Simulation summary

[MACE-MPA-0 (machine-learned potential)] Ni9FeNb2 (P4/mmm, #123): shear modulus (Hill average) = 87.16 GPa, Young's modulus (Hill average) = 229.3 GPa, elastic constant C11 = 302.1 GPa, elastic constant C12 = 165.8 GPa, elastic constant C13 = 162.8 GPa, elastic constant C33 = 278.9 GPa
[r²SCAN] TiCaSrO4 (Cmcm, #63): shear modulus (Hill average) = 80.61 GPa, Young's modulus (Hill average) = 204.4 GPa, Poisson's ratio (Hill average) = 0.268, longitudinal speed of sound in a polycrystal = 7.648 km/s, transverse speed of sound in a polycrystal = 4.306 km/s
[SevenNet-l3i5 (machine-learned potential)] AgBa2B2O6 (C2/m, #12): shear modulus (Hill average) = 17.84 GPa, Young's modulus (Hill average) = 48.72 GPa, Poisson's ratio (Hill average) = 0.365, longitudinal speed of sound in a polycrystal = 4.093 km/s, transverse speed of sound in a polycrystal = 1.885 km/s, elastic Debye temperature = 256.1 K
[rVV10] MoWTiSe6 (P3m1, #156): shear modulus (Hill average) = 26.80 GPa, Young's modulus (Hill average) = 67.65 GPa, elastic constant C11 = 148.0 GPa, elastic constant C12 = 43.69 GPa, elastic constant C13 = 16.33 GPa, elastic constant C33 = 49.19 GPa